DFT results

Q: What does RPBE//r2SCAN+rVV10 give for the reaction Hf(acac)3* + F* → Hf vacancy + HfF(acac)3(g) at a top Hf atom (originally bonded to 6 F) on HfF₄(100) slab (1.52 nm² cell) (remark: not checked against measurements; a state may be metastable)?
A: The desorption energy of the etching product is -1.66 eV.

Task: estimate the HSE06-D3(BJ)//r2SCAN+rVV10 result for the reaction Al(NMe2)3* → Al vacancy + Al(NMe2)3(g) at a top Al atom (originally bonded to 3 F and 3 O) on fluorinated α-Al₂O₃(0001) with 10.2×10¹⁴ F/cm² (in a rebuilt form of the surface, 1.37 nm² cell) (remark: not checked against measurements; a state may be metastable; the starting site has a lower form; the surface has many rebuilt forms, and lower ones may exist).
Answer: desorption energy of the etching product 5.94 eV

Task: estimate the RPBE//r2SCAN+rVV10 result for the reaction AlI* + 2 F* → AlF2I(g) at the added Al atom (originally bonded to 5 F) on (01-12) face of α-AlF₃ after addition of one AlF₃ formula unit (1.92 nm² cell) (remark: not checked against measurements).
Answer: desorption energy of the etching product 1.62 eV

Task: estimate the r2SCAN+rVV10 result for the reaction HfI4* → Hf vacancy + HfI4(g) at a top Hf atom (originally bonded to 5 F and 1 O) on amorphous HfO₂ with 6.7 F/nm² (1.19 nm² cell) (remark: not checked against measurements; a state may be metastable; one patch of a glass that a learned potential made; the surface is metastable, as it has a lower form).
Answer: desorption energy of the etching product 4.05 eV

Q: What does rev-vdW-DF2//r2SCAN+rVV10 give for the reaction Hf(acac)4* → Hf vacancy + Hf(acac)4(g) at a top Hf atom (originally bonded to 6 F) on amorphous-state HfF₄ (1.39 nm² cell) (remark: not checked against measurements; a state may be metastable; crowded by its periodic images; includes a rearrangement of the surface; one site of one small amorphous model)?
A: The desorption energy of the etching product is 2.28 eV.

Task: estimate the RPBE//r2SCAN+rVV10 result for the reaction Ni(OiPr)* + Cl* → Ni vacancy + NiCl(OiPr)(g) at a top Ni atom (originally bonded to 5 Cl) on NiCl2(10-14) (1.44 nm² cell) (remark: not checked against measurements).
Answer: desorption energy of the etching product 0.54 eV

Q: What does ωB97M-V//r2SCAN+rVV10 give for the reaction GaCl3(CO)2* + 3 H* (on O) → Ga vacancy holding 3 H + GaCl3(CO)2(g) at a top Ga atom (originally bonded to 3 O) on bare (010) face of beta-phase Ga₂O₃ (1.37 nm² cell) (remark: not checked against measurements; a state may be metastable; the surface is metastable, as it has a lower form)?
A: The desorption energy of the etching product is 2.75 eV.

Task: estimate the RPBE//r2SCAN+rVV10 result for the reaction Ga(acac)* + 2 F* → Ga vacancy + GaF2(acac)(g) at a top Ga atom (originally bonded to 5 F) on amorphous-state GaF₃ (1.39 nm² cell) (remark: not checked against measurements; one site of one small amorphous model).
Answer: desorption energy of the etching product 1.25 eV